Computed values

r2SCAN run on the fcc Rh(111) / about 10 Å of melt-quenched Ti3SiN4 / fcc Rh(111) junction, the lowest in energy of 3 small samples, listed from the bottom up, close-packed rows parallel, the two leads aligned (remark: a learned potential made the glass) finished: mean Bader charge of the interlayer's Si atoms = 2.49 e, mean Bader charge of the interlayer's N atoms = -1.78 e, mean Bader charge of the interlayer's Ti atoms = 1.87 e
r2SCAN run on the fcc Ir(111) / 12.1 Si atoms per nm² / fcc Ir(111) junction, listed from the bottom up, close-packed rows parallel, the two leads twinned (remark: an idealized interface) finished: mean Bader charge of the interlayer's Si atoms = 1.51 e, nearest-neighbor Si-Ir distance (shortest) = 2.40 angstrom